When SnNiNa₂O₄ in C2/m is calculated with r²SCAN+U, the modulus of rigidity (G) is 72 GPa and the Young's modulus is 179 GPa. When B₂₂P₃S₄ in P-3m1 is calculated with r2SCAN meta-GGA, the modulus of rigidity (G) is 50 GPa and the Young's modulus is 121 GPa. When MgCdZnAs2 in P3m1 is calculated with r²SCAN+rVV10, the modulus of rigidity (G) is 24 GPa and the Young's modulus is 63 GPa. We ran r2SCAN meta-GGA on HfSb in P2₁3 and found that its modulus of rigidity (G) is 61 GPa and its Young's modulus is 155 GPa.